Calculations on the aqueous conversion of [MoO2(C3H2O4)(C3H3O4)(H2O)]⁻ (distorted octahedral, singlet, ligand bound by 3 carboxyl O, protonated at carboxyl O) to [MoO2(C3H3O4)2(OH)]⁻ (octahedral, singlet, ligand bound by 3 carboxyl O, protonated at carboxyl O ×2) (balanced by liquid water; ligand, in any protonation state: malonate) with LC-ωPBE-D3(BJ)/SMD//B3LYP-D4 with no outer waters (remark: not checked against measurements) yield a Gibbs energy change under standard-state conditions at 25 °C of -1.0 kJ/mol.
Calculations on the aqueous conversion of [Fe(C10H13N2O8)(H2O)] (distorted octahedral, sextet, ligand bound by 2 amine N and 3 carboxyl O, protonated at carboxyl O) to [Fe(C10H13N2O8)] (octahedral, sextet, ligand bound by 2 amine N and 4 carboxyl O, protonated at carboxyl O) (balanced by liquid water; ligand, in any protonation state: ethylenediaminetetraacetate) with LC-ωPBE-D3(BJ)/SMD//B3LYP-D4 with no outer waters (remark: not checked against measurements) yield a Gibbs energy change under standard-state conditions at 25 °C of -9.4 kJ/mol.
Calculations on the aqueous conversion of [Sn(C2H9N2)(OH)(H2O)2]²⁺ (seesaw, singlet, ligand bound by 1 amine N, protonated at amine N) to [Sn(C2H8N2)(H2O)2]²⁺ (seesaw, singlet, ligand bound by 2 amine N) (balanced by liquid water; ligand, in any protonation state: ethylenediamine) with ωB97M-V/SMD//B3LYP-D4 with 12 explicit outer waters and a learned potential's vibrations (remark: not checked against measurements; unsure by about 10 kJ/mol) yield a Gibbs energy change under standard-state conditions at 25 °C of 14.0 kJ/mol.
Calculations on the aqueous conversion of [Ru(HO2)3(H2O)3]⁺ (distorted octahedral, singlet, ligand bound by 3 O, protonated at O ×3) to [Ru(HO2)3(H2O)2]⁺ (trigonal bipyramidal, singlet, ligand bound by 3 O, protonated at O ×3) (balanced by liquid water; ligand, in any protonation state: peroxide) with ωB97M-V/SMD//B3LYP-D4 with no outer waters (remark: not checked against measurements; a structure keeps a stray imaginary mode) yield a Gibbs energy change under standard-state conditions at 25 °C of 0.6 kJ/mol.
Calculations on the aqueous conversion of [Cu(C6H8N3O2)(H2O)4]⁺ (octahedral, doublet, ligand bound by 1 amine N and 1 ring N, protonated at ring N) to [Cu(C6H8N3O2)(H2O)3]⁺ (square pyramidal, doublet, ligand bound by 1 amine N and 1 ring N, protonated at ring N) (balanced by liquid water; ligand, in any protonation state: L-histidinate) with LC-ωPBE-D3(BJ)/SMD//B3LYP-D4 with no outer waters (remark: not checked against measurements) yield a Gibbs energy change under standard-state conditions at 25 °C of 0.5 kJ/mol.
Calculations on the aqueous conversion of [Zn(C6H5N3)2(H2O)4]²⁺ (octahedral, singlet, ligand bound by 2 ring N, protonated at ring N ×2) to [Zn(C6H5N3)2(H2O)3]²⁺ (trigonal bipyramidal, singlet, ligand bound by 2 ring N, protonated at ring N ×2) (balanced by liquid water; ligand, in any protonation state: benzotriazole) with LC-ωPBE-D3(BJ)/SMD//B3LYP-D4 with no outer waters (remark: not checked against measurements) yield a Gibbs energy change under standard-state conditions at 25 °C of 2.1 kJ/mol.
Calculations on the aqueous conversion of [Au(C3H2O4)(OH)(H2O)] (square planar, singlet, ligand bound by 2 carboxyl O) to [Au(C3H3O4)(OH)2] (square planar, singlet, ligand bound by 2 carboxyl O, protonated at carboxyl O) (balanced by liquid water; ligand, in any protonation state: malonate) with LC-ωPBE-D3(BJ)/SMD//B3LYP-D4 with no outer waters (remark: not checked against measurements) yield a Gibbs energy change under standard-state conditions at 25 °C of 15.5 kJ/mol.
Calculations on the aqueous conversion of [Co(C3H3O4)(H2O)5]²⁺ (octahedral, singlet, ligand bound by 1 carboxyl O, protonated at carboxyl O) to [Co(C3H4O4)(OH)(H2O)4]²⁺ (octahedral, quintet, ligand bound by 1 carboxyl O, protonated at carboxyl O ×2) (balanced by liquid water; ligand, in any protonation state: malonate) with r2SCAN-D4/SMD//B3LYP-D4 with no outer waters (remark: not checked against measurements) yield a Gibbs energy change under standard-state conditions at 25 °C of 34.7 kJ/mol.
With ωB97M-V/SMD//B3LYP-D4 with no outer waters, we obtain for the aqueous conversion of [Mg(C6H5O7)(OH)(H2O)2]²⁻ (octahedral, singlet, ligand bound by 1 alcohol OH and 2 carboxyl O, protonated at coordinated alcohol O) to [Mg(C6H5O7)(OH)(H2O)3]²⁻ (octahedral, singlet, ligand bound by 1 alcohol OH and 1 carboxyl O, protonated at coordinated alcohol O) (balanced by liquid water; ligand, in any protonation state: citrate) (remark: not checked against measurements) a Gibbs energy change under standard-state conditions at 25 °C of 25.9 kJ/mol.
With ωB97M-V/SMD//B3LYP-D4 with 12 explicit outer waters and a learned potential's vibrations, we obtain for the aqueous conversion of [Mn(C5H7O2)(OH)(H2O)3] (octahedral, sextet, ligand bound by 2 carbonyl O) to [Mn(C5H7O2)(OH)(H2O)2] (trigonal bipyramidal, sextet, ligand bound by 2 carbonyl O) (balanced by liquid water; ligand, in any protonation state: acetylacetonate) (remark: not checked against measurements; unsure by about 10 kJ/mol) a Gibbs energy change under standard-state conditions at 25 °C of 17.0 kJ/mol.
Calculations on the aqueous conversion of [Cr(C2H4NO2)2(H2O)2]⁺ (octahedral, quartet, ligand bound by 2 amine N and 2 carboxyl O) to [Cr(C2H4NO2)(C2H5NO2)(OH)(H2O)2]⁺ (octahedral, quartet, ligand bound by 1 amine N and 2 carboxyl O, protonated at amine N) (balanced by liquid water; ligand, in any protonation state: glycinate) with r2SCAN-D4/SMD//B3LYP-D4 with no outer waters (remark: not checked against measurements) yield a Gibbs energy change under standard-state conditions at 25 °C of 21.3 kJ/mol.
With r2SCAN-D4/SMD//B3LYP-D4 with no outer waters, we obtain for the aqueous conversion of [Y(H3SiO4)2(H2O)6]⁺ (dodecahedral, singlet, ligand bound by 2 O, protonated at O ×6) to [Y(H3SiO4)2(H2O)5]⁺ (pentagonal bipyramidal, singlet, ligand bound by 2 O, protonated at O ×6) (balanced by liquid water; ligand, in any protonation state: silicate) (remark: not checked against measurements) a Gibbs energy change under standard-state conditions at 25 °C of 3.8 kJ/mol.
With PBE0-D3(BJ)/SMD//B3LYP-D4 with no outer waters, we obtain for the aqueous conversion of [Cd(C3H4N2)2(H2O)4]²⁺ (octahedral, singlet, ligand bound by 2 ring N, protonated at ring N ×2) to [Cd(C3H4N2)2(H2O)5]²⁺ (pentagonal bipyramidal, singlet, ligand bound by 2 ring N, protonated at ring N ×2) (balanced by liquid water; ligand, in any protonation state: pyrazole) (remark: not checked against measurements) a Gibbs energy change under standard-state conditions at 25 °C of 10.7 kJ/mol.
With LC-ωPBE-D3(BJ)/SMD//B3LYP-D4 with no outer waters, we obtain for the aqueous conversion of [Ge(C3H2O4)(H2O)] (trigonal pyramidal, singlet, ligand bound by 2 carboxyl O) to [Ge(C3H2O4)(H2O)2] (seesaw, singlet, ligand bound by 2 carboxyl O) (balanced by liquid water; ligand, in any protonation state: malonate) (remark: not checked against measurements) a Gibbs energy change under standard-state conditions at 25 °C of 13.2 kJ/mol.
With PBE0-D3(BJ)/SMD//B3LYP-D4 with no outer waters, we obtain for the aqueous conversion of [RuO2(C6H6O7)(H2O)] (trigonal bipyramidal, triplet, ligand bound by 1 alcohol O and 1 carboxyl O, protonated at carboxyl O ×2) to [RuO2(C6H6O7)(H2O)2] (octahedral, triplet, ligand bound by 1 alcohol O and 1 carboxyl O, protonated at carboxyl O ×2) (balanced by liquid water; ligand, in any protonation state: citrate) (remark: not checked against measurements) a Gibbs energy change under standard-state conditions at 25 °C of 26.0 kJ/mol.
Calculations on the aqueous conversion of [Zr(C6H6NO6)(OH)(H2O)3] (dodecahedral, singlet, ligand bound by 1 amine N and 3 carboxyl O) to [Zr(C6H6NO6)(OH)(H2O)2] (capped octahedral, singlet, ligand bound by 1 amine N and 3 carboxyl O) (balanced by liquid water; ligand, in any protonation state: nitrilotriacetate) with LC-ωPBE-D3(BJ)/SMD//B3LYP-D4 with no outer waters (remark: not checked against measurements) yield a Gibbs energy change under standard-state conditions at 25 °C of -5.8 kJ/mol.
Calculations on the aqueous conversion of [Ge(C6H4O2)2(OH)(H2O)]⁻ (octahedral, singlet, ligand bound by 4 phenolic O) to [Ge(C6H4O2)2(OH)]⁻ (trigonal bipyramidal, singlet, ligand bound by 4 phenolic O) (balanced by liquid water; ligand, in any protonation state: catecholate) with PBE0-D3(BJ)/SMD//B3LYP-D4 with no outer waters (remark: not checked against measurements) yield a Gibbs energy change under standard-state conditions at 25 °C of -25.6 kJ/mol.
Calculations on the aqueous conversion of [Ce(C3H2O4)2(OH)(H2O)2]²⁻ (distorted pentagonal bipyramidal, doublet, ligand bound by 4 carboxyl O) to [Ce(C3H2O4)2(OH)(H2O)3]²⁻ (dodecahedral, doublet, ligand bound by 4 carboxyl O) (balanced by liquid water; ligand, in any protonation state: malonate) with LC-ωPBE-D3(BJ)/SMD//B3LYP-D4 with no outer waters (remark: not checked against measurements) yield a Gibbs energy change under standard-state conditions at 25 °C of 13.0 kJ/mol.
With ωB97M-V/SMD//B3LYP-D4 with 12 explicit outer waters and a learned potential's vibrations, we obtain for the aqueous conversion of [Ce(C2H6O7P2)(H2O)7]²⁺ (tricapped trigonal prismatic, singlet, ligand bound by 2 phosphoryl O, protonated at alcohol O and phosphoryl O ×2) to [Ce(C2H7O7P2)(OH)(H2O)6]²⁺ (tricapped trigonal prismatic, singlet, ligand bound by 2 phosphoryl O, protonated at alcohol O and phosphoryl O ×3) (balanced by liquid water; ligand, in any protonation state: 1-hydroxyethane-1,1-diphosphonate) (remark: not checked against measurements; unsure by about 10 kJ/mol) a Gibbs energy change under standard-state conditions at 25 °C of 28.0 kJ/mol.